Computed values

orthorhombic copper germanate; r2SCAN+U+rVV10; net magnetic moment μ: 0.00 Bohr magnetons per atom
Mg₂GaPN₄ (Pc); r2SCAN+rVV10; net magnetic moment μ: 0.00 Bohr magnetons per atom
K3In2Te4 (P-1); r²SCAN; net magnetic moment μ: 0.00 Bohr magnetons per atom
IrNb15N16 (Fmm2); r²SCAN; net magnetic moment μ: 0.00 Bohr magnetons per atom